Calculated properties

Calculations on trigonal Pb2SnSSe2 (P-3m1, no. 164) with HISS (remark: doubtful) yield a directionally averaged hole effective mass (harmonic mean) of 0.109 mₑ.

With PET-OMAD-S (machine-learned potential), we obtain for vanadium at the Re position in double perovskite Ba2CaReO6 (I4/m, no. 87) (site fraction 1/4) (remark: doubtful) a ΔE_sub of -2.57 eV.

With r²SCAN+rVV10, we obtain for a (10-10)-oriented surface of trigonal intermetallic AuNiBi2 (P-3m1, no. 164) (11.3 Å thick layer) a surface energy per unit area of 0.77 J/m².

With r²SCAN+D3(BJ)-ATM, we obtain for the V_Ge (q = 0) defect (site 2 of 2) in tetragonal ScGe2TaO8 (I-4, no. 82) (24-atom cell, chemical potentials of the pure elements) an energy of formation of 11.12 eV.

Calculations on a (010)-oriented surface of monoclinic MgCd3S2Te2 (Cm, no. 8) (4.3 Å thick layer) with PBEsol yield a surface energy per unit area of 0.30 J/m².

With PET-MAD-S 1.6 (machine-learned potential), we obtain for the Te_Po defect in cubic Ba2CuPoO6 (Fm-3m, no. 225) (site fraction 1/4) a ΔE_sub of -1.73 eV.

With r²SCAN, we obtain for a (010)-oriented surface of monoclinic InAlPAs (Cm, no. 8) (4.1 Å thick layer) a CBM depth below vacuum of 3.57 eV.

With r²SCAN-L, we obtain for a sheet of NbSe5 a D(E) averaged from about 0.4 eV below to about 0.4 eV above EF of 0.333 states/eV per atom.